First-principles data

## H-covered Si(001)-2×1, reaction GeH3(g) + H* → GeH4(g) (abstraction by a radical) at a surface Si atom, 2.36 nm² cell
transition-state theory on RPBE//r2SCAN+rVV10 results
remark: r2SCAN+rVV10 missed its lab check on barriers; a barrierless path may exist
log10 of the reaction rate per free site (s⁻¹) from the gas phase at 1 Torr and 400 °C: 2.1
log10 of the reaction rate per free site (s⁻¹) from the gas phase at 1 Torr and 600 °C: 2.5
log10 of the reaction rate per free site (s⁻¹) from the gas phase at 1 Torr and 800 °C: 2.8
log10 of the reaction rate per free site (s⁻¹) from the gas phase at 1 Torr and 1000 °C: 3.0